Calculations on beta-Ga2O3 (C2/m) containing 3.2×10²¹ lead atoms per cubic centimeter in place of 8.33% of its gallium atoms (periodic array of neutral dopants, site beside 6 O, at the undoped r2SCAN lattice, site symmetry m, no spin-orbit coupling) with r²SCAN (remark: not checked against measurements; its carriers are neither clearly free nor bound) yield a theoretical mean energy of the minority-spin Pb s level in the gap (above the valence band edge) of 2.88 eV, a theoretical bottom of the minority-spin Pb s level in the gap (above the valence band edge) of 2.19 eV, a theoretical top of the minority-spin Pb s level in the gap (above the valence band edge) of 3.10 eV, a filling of the minority-spin Pb s level in the gap of 6 % and a share on Pb of the minority-spin Pb s level in the gap of 38 %.